First-principles data

According to HISS, Ba on Hf's site next to a vacancy of O in monoclinic HfO2 (space group P21/c) (on the O site with 3 Hf neighbours at a mean 2.08 Å, net spin 0 μB at charge 0 and 1 μB at charge -1) (remark: the host also self-traps holes; such values missed their lab check) has a PL band width W(0 K) for hole capture by the -1 state of 0.52 eV.
At the HISS level, the scandium–carbon complex (Sc(Si)–Cᵢ) in 4H-SiC (Si(k) site, total magnetization 0 μ_B (q = +1) and 1 μ_B (q = 0)) (remark: a lower electronic state was found; such values missed their lab check) shows a photoluminescence linewidth at 0 K for recombination of a conduction-band electron with the defect in charge state +1 of 0.42 eV and a PL band width W(0 K) for hole capture by the 0 state of 0.48 eV.
At the HISS level, Os on Ti's site in rutile TiO2 (space group P42/mnm) (net spin 0 μB at charge +4 and 1 μB at charge +3) (remark: an unsure charge correction; depends on the cell's size; such values missed their lab check) shows a photoluminescence linewidth at 0 K for recombination of a conduction-band electron with the defect in charge state +4 of 0.49 eV.
At the r2SCAN meta-GGA level, the beryllium–oxygen complex (BeC–OC) in diamond (C) (overall spin moment 1 μB when the defect charge is -1, 0 μB when it is -2) (remark: such values missed their lab check) shows a PL band width W(0 K) for hole capture by the -2 state of 0.31 eV.
At the DD-r²SCAN level, Te on O's site in bixbyite In2O3 (space group Ia-3) (net spin 0 μB at charge +2 and 1 μB at charge +1) (remark: one charge is never the lowest (negative U); the host also self-traps holes; such values missed their lab check) shows a PL band width W(0 K) for hole capture by the +1 state of 0.47 eV.
According to HISS, a substitutional nitrogen impurity at the oxygen site (NO) in hexagonal La₂O₃ (space group P-3m1) (overall spin moment 1 μB when the defect charge is +2, 0 μB when it is +1) (remark: one charge is never the lowest (negative U); such values missed their lab check) has a photoluminescence linewidth at 0 K for recombination of a conduction-band electron with the defect in charge state +2 of 0.49 eV.
According to HISS, a vacancy of Mg in MgO (space group Fm-3m) (net spin 1 μB at charge -1 and 0 μB at charge -2) (remark: such values missed their lab check) has a photoluminescence linewidth at 0 K for recombination of a conduction-band electron with the defect in charge state -1 of 0.78 eV.
At the HISS level, a substitutional vanadium impurity at the zirconium site in monoclinic ZrO₂ (space group P2₁/c) (overall spin moment 1 μB when the defect charge is +2, 0 μB when it is +1) (remark: the same atoms are lower as another defect; such values missed their lab check) shows a photoluminescence linewidth at 0 K for recombination of a conduction-band electron with the defect in charge state +2 of 0.60 eV.